Computed values

clean W(110) surface versus an a-SiO₂ surface with 4.1 OH groups per nm², initial uptake of tetraisopropoxohafnium after the inhibitor acetylacetone (enol) (100 Pa; a layer with a one-molecule gap in each cell wherever it stays), precursor at 10 Pa / transition-state theory on r2SCAN+rVV10 (no better than guessing on published processes) (remark: this method missed its lab check on sticking probabilities; first steps on ideal surfaces, not a film's selectivity; one patch of a glass that a learned potential made; the limits are for a further step that takes 1 s or no time; the slab has a lower form; this approach missed its lab check on selectivity; uptake on W(110) is rough) / minimum log10 ratio of the uptake rate on W(110) to that on SiO₂ at 150 °C -4.5 / minimum log10 ratio of the uptake rate on W(110) to that on SiO₂ at 250 °C -8.0 / minimum log10 ratio of the uptake rate on W(110) to that on SiO₂ at 350 °C -10.3 / log10(uptake rate on W(110) / uptake rate on SiO₂) at 150 °C, upper limit 0.0 / log10(uptake rate on W(110) / uptake rate on SiO₂) at 250 °C, upper limit 0.0 / log10(uptake rate on W(110) / uptake rate on SiO₂) at 350 °C, upper limit -0.1